First-principles data

* tetragonal Zr2GePTe2 (space group P-4m2), in the Zr2GeAsTe2 lattice: rSCAN near-Fermi-level density of states (DOS, window half-width ≈ 0.2 eV) 0.301 states/eV per atom
* FeCoC (space group P2/m), spins parallel: r²SCAN net magnetic moment μ 0.8 μ_B/atom
* tetragonal TmAgSe2 (space group P-421m): MACE-MPA-0 (machine-learned potential) (remark: without LO-TO splitting) ω_max(Γ) 184 cm⁻¹
* NbVO4 (space group Pmn21): PBEsol bulk modulus K 93 GPa
* orthorhombic Ge4SPoTe2 (space group Fmm2): HSE06 atomic volume 27 Å^3/atom
* FeZn6 (space group Fm-3m), +3% biaxial strain in the (111) plane, other dimensions held: PBEsol net magnetic moment μ 0.2 μ_B/atom
* triclinic PdPtSe2O6 (space group P-1), -3% strain applied along the [001] axis: rMGGAC direction-averaged hole mass mh (harmonic mean) 1.883 mₑ
* tetragonal La3Mg4Lu (space group P4/mmm): r2SCAN+D4 near-Fermi-level density of states (DOS, window half-width ≈ 0.2 eV) 1.029 states/eV per atom
* tetragonal PdN2F14 (space group I4/m), (001) biaxial strain, ε = +3%: HSE06+D3 atomic volume 13 Å^3/atom
* orthorhombic Cd2GeO4 (space group Pbam), in the Cd2SnO4 lattice: r²SCAN GH 39.81 GPa, Hill Young's modulus EH 105.9 GPa, Poisson's ratio νH in the Hill approximation 0.330, polycrystalline longitudinal elastic wave velocity vl 4.843 km s⁻¹, transverse sound velocity vt of the polycrystalline aggregate 2.439 km s⁻¹
* Ta2Sn3S2Se8 (space group P3m1): HSE06 (remark: doubtful: it includes the strain energy of another functional's geometry) formation enthalpy -0.6 eV atom⁻¹
* Sr2Ti2O5 (space group Pmmm): PBEsol near-Fermi-level density of states (DOS, window half-width ≈ 0.2 eV) 0.350 states/eV per atom
* Mn3Cr5Fe3Si5 (space group R3m), +1.5% biaxial strain in the (0001) plane: PBEsol+DMFT calculated energy band gap 0.0 eV
* rhombohedral PbZrO3 (space group R-3c), under +1.5% shear between [1-100] and [0001]: HSE06 calculated energy band gap 3.5 eV
* cubic Ta2CrFe (space group Pm-3m): r²SCAN calculated energy band gap 0.0 eV
* orthorhombic CrSn2 (space group Fddd): r2SCAN+rVV10 near-Fermi-level density of states (DOS, window half-width ≈ 0.4 eV) 0.688 states/eV per atom